Computed values

Q: What does AM05 give for K4Ca4Bi3As (I4mm, no. 107) (remark: doubtful: it includes the strain energy of another functional's geometry)?
A: The KCaAs–KCaBi mixing energy (P4/nmm endmembers as reference) is 6.473 meV per atom.